We ran r2SCAN+rVV10 on Si(100)-(2×1):H,OH (one OH and one H per dimer, every OH on the same side of the row) after substituting F for 3.4 OH per nm² (cell area 1.18 nm²) (remark: from a provisional projection) and found that its mean ICOHP per F–Si bond, added F with 1 Si neighbours is -8.02 eV and its ⟨ICOBI⟩(F–Si), added F, CN_Si = 1 is 0.65. When an initially pristine (101̄0) surface of β-Si₃N₄ in which 4.5 nitrogen atoms per nm² have each been exchanged for 3 F (cell area 1.32 nm²) is calculated with r2SCAN+rVV10 (remark: a rebuilt layer, which a real surface needn't reach; from a provisional projection), the mean ICOHP per F–Si bond, added F with 1 Si neighbours is -9.14 eV and the ⟨ICOBI⟩(F–Si), added F, CN_Si = 1 is 0.69. We ran r2SCAN+rVV10 on F-containing amorphous SiO₂ (restructured, HF uptake of 1.4 molecules nm⁻²) (cell area 1.45 nm²) (remark: a rebuilt layer, which a real surface needn't reach; from a provisional projection; one patch of a glass that a learned potential made) and found that its mean ICOHP per F–Si bond, added F with 1 Si neighbours is -9.11 eV and its ⟨ICOBI⟩(F–Si), added F, CN_Si = 1 is 0.68. When 4H-SiC(0001), with one H on each top Si atom, after adsorbing 3.1 HF per nm² (0.98 nm² cell) is calculated with r2SCAN+rVV10 (remark: a rebuilt layer, which a real surface needn't reach; from a provisional projection; on the hexagonally stacked one of this polytype's two terraces), the mean ICOHP per F–Si bond, added F with 1 Si neighbours is -8.57 eV and the ⟨ICOBI⟩(F–Si), added F, CN_Si = 1 is 0.65. When initially bare Si0.5Ge0.5(100), with buckled dimers (p(2×2)), after adsorbing 4.9 F per nm² (cell area 1.23 nm²) is calculated with r2SCAN+rVV10 (remark: a rebuilt layer, which a real surface needn't reach; from a provisional projection; one random arrangement of the alloy), the mean ICOHP per F–Si bond, added F with 1 Si neighbours is -8.39 eV and the ⟨ICOBI⟩(F–Si), added F, CN_Si = 1 is 0.67.